First-principles data

| Crystal | System | Theory | Remark | Equilibrium charge state for E_F = E_VBM of 4H-SiC [e] | Lowest-formation-energy charge state at the 4H-SiC conduction band minimum [e] |
|---|---|---|---|---|---|
| Si vacancy near the SiO2/4H-SiC(0001) and (000-1) interfaces | 3.8 Å deep in 4H-SiC from interface 2, SiO2 on the (000-1) C face, 4-fold C-coordinated site | r²SCAN | one site in one model; shallow levels aren't counted; the defect moves or rebonds away from this site | 2 | -3 |